Calculated properties

crystal; space group; theory; remark; energy difference ΔE relative to the diamond-type (A4) structure [meV atom⁻¹]
Sn; Ia-3, No. 206; DFT-LDA; doubtful: it includes the strain energy of another functional's geometry; 63.49
ST12 C; -; GGA-PBE; -; 887.6
hexagonal diamond Si; -; rSCAN; doubtful: it includes the strain energy of another functional's geometry; 13.31
hexagonal-diamond Ge; P63/mmc; GGA-PBEsol; -; 15.08